compound, space group, case, functional, formation energy [eV]
GaAlO3, R3c, "V_O (q = 0) center, oxygen chemical potential at its upper limit", r2SCAN meta-GGA, 5.92
WCoIr2, Cmcm, "neutral Co vacancy, Co-rich", r2SCAN meta-GGA, 2.06
rhombohedral Bi2Te3, R-3m, "V_Bi (q = 0) center, bismuth chemical potential at its upper limit", r²SCAN+rVV10, 2.24
RhCu9Al8, P2/c, "V_Cu (q = 0) center, copper chemical potential at its upper limit", r2SCAN meta-GGA, 0.44
MnFe6Si, Cmmm, "V_Mn (q = 0) center, manganese chemical potential at its upper limit", r2SCAN meta-GGA, 1.43
Mg2Ni2Ta2O9, P-3c1, "V_O (q = 0) center, oxygen chemical potential at its upper limit", r²SCAN+U, 6.39
Li18ScHf3Zr5N17, P1, "V_N (q = 0) center, nitrogen chemical potential at its upper limit", r2SCAN meta-GGA, 4.39
alpha-NaAlO2, R-3m, "neutral O vacancy, O-rich", r2SCAN meta-GGA, 7.33
CuGa5Se4, I-4, "neutral Cu vacancy, Cu-rich", r²SCAN+rVV10, 0.10
Li3Ag4Cd6In7S20, I-4, "V_Ag (q = 0) center, silver chemical potential at its upper limit", r2SCAN meta-GGA, 1.46
NaInGe2, C2221, "V_In (q = 0) center, indium chemical potential at its upper limit", r²SCAN+rVV10, 2.49
Al4As2Se3, Imm2, "V_Se (q = 0) center, selenium chemical potential at its upper limit", r2SCAN meta-GGA, 2.55
Li8HfO6, R-3, "neutral O vacancy, O-rich", r2SCAN meta-GGA, 7.29
ordered Mg0.75Zn0.25Te, P-43m, "V_Zn (q = 0) center, zinc chemical potential at its upper limit", r²SCAN+rVV10, 3.35
Mg3WO6, R-3, "V_O (q = 0) center, oxygen chemical potential at its upper limit", r2SCAN meta-GGA, 6.19
Mg3VS4, R-3m, "Vac_V (q = 0) center, vanadium chemical potential at its upper limit", r²SCAN+rVV10, 1.60
RhAsSe, R3, "V_As (q = 0) center, arsenic chemical potential at its upper limit", r²SCAN+rVV10, 2.43
KBa3Sr4Ir4Ta4O24, P-43m, "V_O (q = 0) center, oxygen chemical potential at its upper limit", r2SCAN meta-GGA, 4.45
Rb6MnW2O12, C2/m, "V_O (q = 0) center, oxygen chemical potential at its upper limit", r²SCAN+U, 1.89
Be3TaN3, P-6m2, "V_N (q = 0) center, nitrogen chemical potential at its upper limit", r2SCAN meta-GGA, 4.49
BaSr3Mn2Ti2O12, P-4m2, "neutral O vacancy, O-rich", r2SCAN meta-GGA, 3.46
Hf2BC, Cmcm, "V_B (q = 0) center, boron chemical potential at its upper limit", r2SCAN meta-GGA, 2.72
SrMo4Re2Se8, P-1, "V_Se (q = 0) center, selenium chemical potential at its upper limit", r2SCAN meta-GGA, 2.52
Sc2AlN, C2/c, "V_Al (q = 0) center, aluminum chemical potential at its upper limit", r2SCAN meta-GGA, 2.08
Zr5N6, C2/m, "V_N (q = 0) center, nitrogen chemical potential at its upper limit", r2SCAN meta-GGA, 3.69
ScAsS, Cmce, "V_Sc (q = 0) center, scandium chemical potential at its upper limit", r2SCAN meta-GGA, 6.27
SrPu2O4, Pnma, "V_Sr (q = 0) center, strontium chemical potential at its upper limit", r2SCAN meta-GGA, 1.83
Li7YZr2N6, P-31m, "neutral N vacancy, N-rich", r2SCAN meta-GGA, 4.18
ordered Ba0.5Sr1.5GaNbO6, P4/nmm, "V_O (q = 0) center, oxygen chemical potential at its upper limit", r2SCAN meta-GGA, 5.56
anti-ThCr2Si2-type Gd2BiO2, -, "V_O (q = 0) center, oxygen chemical potential at its upper limit", r2SCAN meta-GGA, 6.22
GeSe, Ama2, "V_Se (q = 0) center, selenium chemical potential at its upper limit", r²SCAN+D4, 2.25
ZnGaBr3, P21/c, "V_Ga (q = 0) center, gallium chemical potential at its upper limit", r2SCAN meta-GGA, 0.76